Computed values

At the B3LYP-D4/C-PCM with 12 explicit outer waters level, the water-solvated [Fe(C2H6O7P2)(OH)(H2O)3] complex (octahedral, sextet, ligand bound by 2 phosphoryl O, protonated at alcohol O and phosphoryl O ×2; ligand, in any protonation state: 1-hydroxyethane-1,1-diphosphonate) shows an average Fe–O(phosphoryl) bond length of 2.021 Å, a ⟨r(Fe–OOH)⟩ of 1.890 Å, a ⟨r(Fe–OH2)⟩ of 2.114 Å, a number of H-bonds donated by the solute to the outer waters of 6 and a count of accepted hydrogen bonds from outer-sphere water of 7.